crystal, case, method, remark, result
NiAl(110) (Al/Ni termination) with a cyclopentadienyl adlayer, slab cell with a surface area of 1.64 nm², rev-vdW-DF2, -, work function (5.5 per nm²) 4.34 eV; mean Bader charge per adsorbate (5.5 per nm²) -0.63 e
Mo(110) with a (2×1) overlayer of 0.5 ML O in threefold hollow sites, "reaction Hf(NMe2)4 → Hf(NMe2)3* + NMe2* (Hf(NMe2)4 = tetrakis(dimethylamido)hafnium), in-plane cell area 1.12 nm²", optB88-vdW//r2SCAN+rVV10, "r2SCAN+rVV10 missed its lab check on barriers; from a constrained structure, not a true saddle; the adsorbed molecule has a nearly broken bond", activation barrier (from the adsorbed state) 3.11 eV